DFT results

[r²SCAN] intermetallic NbRhPd₂ (space group P4/mmm): nearest neighbours (Nb–Rh) = 2.72 Å, nearest neighbours (Pd–Pd) = 2.72 Å
[r²SCAN] BaIr2Cu (space group R3m): nearest neighbours (Ir–Ir) = 2.52 Å, nearest neighbours (Ir–Cu) = 2.56 Å, nearest neighbours (Ba–Cu) = 3.03 Å
[r²SCAN] Li₈N₂Po (space group I4₁md): nearest neighbours (Li–N) = 2.00 Å, nearest neighbours (Li–Po) = 2.81 Å
[r²SCAN] FeGaGe (iron gallium germanide) (space group Fddd): nearest neighbours (Fe–Fe) = 2.47 Å, nearest neighbours (Fe–Ga) = 2.48 Å, nearest neighbours (Fe–Ge) = 2.54 Å
[r²SCAN] Cu₃GeO₄ (space group Cm): nearest neighbours (Ge–O) = 1.75 Å, nearest neighbours (Cu–O) = 1.88 Å
[r²SCAN+rVV10] La3AsNS (space group P21/m): nearest neighbours (La–N) = 2.24 Å, nearest neighbours (La–S) = 2.91 Å, nearest neighbours (La–As) = 2.98 Å
[r²SCAN+U] CaMg14VO16 (space group P4/mmm): nearest neighbours (Mg–O) = 2.01 Å, nearest neighbours (Ca–O) = 2.14 Å, nearest neighbours (V–O) = 2.14 Å
[r²SCAN+rVV10] Gd₆FeCl₁₀ (gadolinium iron chloride) (space group P-1): nearest neighbours (Gd–Fe) = 2.54 Å, nearest neighbours (Gd–Cl) = 2.67 Å